the reaction ring-C5* → CCCCC* on Ru(0001), ring-C5: a ring of bare carbon atoms
functional: r2SCAN+rVV10//rev-vdW-DF2
remark: the same calculation in rev-vdW-DF2 missed its lab check
forward barrier E_a,fwd, referenced to the adsorbed reactant: 0.35 eV

CCHCHCHCCHCHC* → CHCHCHC* + CCHCHC* on Rh(111)
functional: RPBE//rev-vdW-DF2
forward barrier E_a,fwd, referenced to the adsorbed reactant: 1.23 eV

decomposition RhF* → Rh* + F* on the Si-terminated RhSi(011) slab (MnP prototype, axes b < a < c)
functional: rev-vdW-DF2
remark: this method missed its lab check; a bond is so stretched that an adsorbate may be little more than its pieces
forward barrier E_a,fwd, referenced to the adsorbed reactant: 0.23 eV

reaction CH2N* → CH2* + N* on Si-terminated ZrSi2(021) (axes c < a < b)
functional: optB88-vdW//rev-vdW-DF2
remark: the same calculation in rev-vdW-DF2 missed its lab check
forward barrier E_a,fwd, referenced to the adsorbed reactant: 0.79 eV

dissociation of adsorbed ZnCl into adsorbed Zn and Cl on Cu(111)
functional: r2SCAN+rVV10//rev-vdW-DF2
remark: the same calculation in rev-vdW-DF2 missed its lab check
forward barrier E_a,fwd, referenced to the adsorbed reactant: 0.24 eV

H transfer to the surface, SiHOC(CH3)(CHC(CH3)(O))* → SiOC(CH3)(CHC(CH3)(O))* + H*, on Ni/Si-terminated NiSi(111)
functional: r2SCAN+rVV10//rev-vdW-DF2
remark: the same calculation in rev-vdW-DF2 missed its lab check; the saddle has no imaginary mode on a rigid slab; the saddle is mainly another motion than the bond's breaking
forward barrier E_a,fwd, referenced to the adsorbed reactant: 0.40 eV

reaction MoCp(CO)(NO)* → MoCp(NO)* + CO* on Mo(111)
functional: RPBE//rev-vdW-DF2
remark: a reactant or product has no intact minimum; further bonds break past the saddle
forward barrier E_a,fwd, referenced to the adsorbed reactant: 0.55 eV

Si3H8(ads) → SiH3SiHSiH3(ads) + H(ads) on CoSi2(111) (Si termination, Si precoverage 16.1 nm⁻²), A = 1.12 nm²
functional: optB88-vdW//rev-vdW-DF2
remark: the same calculation in rev-vdW-DF2 missed its lab check on clean surfaces' barriers
forward barrier E_a,fwd, referenced to the adsorbed reactant: 0.59 eV
reverse barrier height, E_b,rev, from products at infinite separation on the surface: 1.56 eV
E_TS − E(gas-phase reactant): 0.00 eV

the reaction Al(N(CH3)2)Br2* → AlBr2* + N(CH3)2* on Al/Sc-terminated Al3Sc(111)
functional: optB88-vdW//rev-vdW-DF2
remark: the same calculation in rev-vdW-DF2 missed its lab check
forward barrier E_a,fwd, referenced to the adsorbed reactant: 0.84 eV
E_TS − E(gas-phase reactant): -1.31 eV

*CHCH2OH → *CCH2OH + *H over Co(0001)
functional: optB88-vdW//rev-vdW-DF2
remark: the same calculation in rev-vdW-DF2 missed its lab check
forward barrier E_a,fwd, referenced to the adsorbed reactant: 0.27 eV

reaction Ru(tmm)(CO)3* → Ru(CO)3* + tmm* on Al-terminated RuAl(100), tmm: trimethylenemethane
functional: r2SCAN+rVV10//rev-vdW-DF2
remark: the same calculation in rev-vdW-DF2 missed its lab check; DFT didn't follow the whole path
forward barrier E_a,fwd, referenced to the adsorbed reactant: 0.34 eV
E_TS − E(gas-phase reactant): -1.19 eV

the reaction Ir(CH2CHCH2)3* → Ir(CH2CHCH2)2* + CH2CHCH2* on Ir(111)
functional: optB88-vdW//rev-vdW-DF2
remark: the same calculation in rev-vdW-DF2 missed its lab check; only an estimate, as no saddle converged
forward barrier E_a,fwd, referenced to the adsorbed reactant: 0.25 eV
E_TS − E(gas-phase reactant): -1.16 eV

SiBr2I2(a) → SiBr2I(a) + I(a) on the Si-terminated (110) face of Mo3Si
functional: RPBE//rev-vdW-DF2
remark: the barrier may be too low, as DFT didn't follow the whole path; the saddle is mainly another motion than the bond's breaking
forward barrier E_a,fwd, referenced to the adsorbed reactant: 0.20 eV
E_TS − E(gas-phase reactant): -0.56 eV

reaction AlH3(N(CH3)3)* → AlH2(N(CH3)3)* + H* on Al/Ni-terminated NiAl(110) precovered with 8.5 CO per nm², A = 0.94 nm²
functional: RPBE//rev-vdW-DF2
remark: the saddle has no imaginary mode on a rigid slab; the layer rearranges into a higher form than its reference, and a lower one may exist; the reactant is unbound in this method, so this means little
forward barrier E_a,fwd, referenced to the adsorbed reactant: 0.37 eV

reaction Rh(acac)2* → Rh(CH3C(O)CC(CH3)O)(acac)* + H* on Al/Rh-terminated RhAl(110), acac: acetylacetonate
functional: optB88-vdW//rev-vdW-DF2
remark: the same calculation in rev-vdW-DF2 missed its lab check; the barrier may be far too high, as the path may not begin at the reactant's lowest pose
forward barrier E_a,fwd, referenced to the adsorbed reactant: 0.86 eV

SiI3N(CH3)2* → SiI2N(CH3)2* + I* on the Si-terminated (10-11) surface of hexagonal MoSi2
functional: r2SCAN+rVV10//rev-vdW-DF2
remark: the same calculation in rev-vdW-DF2 missed its lab check; the surface itself rearranges
forward barrier E_a,fwd, referenced to the adsorbed reactant: 0.25 eV
E_TS − E(gas-phase reactant): -0.61 eV

surface step BN(ads) → B(ads) + N(ads) on C54-phase TiSi2(111) with Si termination
functional: RPBE//rev-vdW-DF2
remark: the surface itself rearranges; the barrier may be too low, as DFT didn't follow the whole path
forward barrier E_a,fwd, referenced to the adsorbed reactant: 1.35 eV

the reaction Mo(N(CH3)2)(NH2)* → Mo(HN(CH3)2)(NH)* on Mo/N-terminated β-Mo2N(001)
functional: r2SCAN+rVV10//rev-vdW-DF2
remark: the same calculation in rev-vdW-DF2 missed its lab check
forward barrier E_a,fwd, referenced to the adsorbed reactant: 2.10 eV

elementary step HCN* → CH* + N* on the Si-terminated (210) surface of TiSi (cell with b < c < a)
functional: RPBE//rev-vdW-DF2
forward barrier E_a,fwd, referenced to the adsorbed reactant: 0.90 eV
E_TS − E(gas-phase reactant): -0.05 eV

decomposition of chemisorbed or physisorbed Ti(NH3)I3 to surface-bound Ti(NH2)I3 and H on N/Ti-terminated TiN(100)
functional: r2SCAN+rVV10//rev-vdW-DF2
remark: the same calculation in rev-vdW-DF2 missed its lab check
forward barrier E_a,fwd, referenced to the adsorbed reactant: 0.52 eV

the reaction Al(N(CH3)2)2F* → Al(N(CH3)2)2* + F* on Al-terminated γ-TiAl(110)
functional: optB88-vdW//rev-vdW-DF2
remark: the same calculation in rev-vdW-DF2 missed its lab check
forward barrier E_a,fwd, referenced to the adsorbed reactant: 0.65 eV
E_TS − E(gas-phase reactant): -2.29 eV

SiCl3I(a) → SiCl2I(a) + Cl(a) on the Si-terminated (10-12) face of TaSi2
functional: optB88-vdW//rev-vdW-DF2
remark: the same calculation in rev-vdW-DF2 missed its lab check
forward barrier E_a,fwd, referenced to the adsorbed reactant: 0.46 eV
E_TS − E(gas-phase reactant): -0.14 eV

the reaction AlCpCl* → Al(Cp)* + Cl* on Al-terminated Al3Ta(110)
functional: RPBE//rev-vdW-DF2
forward barrier E_a,fwd, referenced to the adsorbed reactant: 0.35 eV

Pt–CH2CHCH2 bond cleavage in adsorbed Pt(CH2CHCH2) to give adsorbed fragments on Si-terminated PtSi(011) (lattice constants b < a < c)
functional: RPBE//rev-vdW-DF2
forward barrier E_a,fwd, referenced to the adsorbed reactant: 0.54 eV